Formula & Space group & Method & Remark & Enthalpy of mixing ΔH$_{mix}$ from the P$\bar{3}$m1 end members Ba$_{2}$SnTe$_{3}$ and Sr$_{2}$SnTe$_{3}$ [meV per atom] \\
\hline
monoclinic Ba$_{3}$SrSn$_{2}$Te$_{6}$ & Cm, no. 8 & HSE06 & doubtful: it includes the strain energy of another functional's geometry & 1.657 \\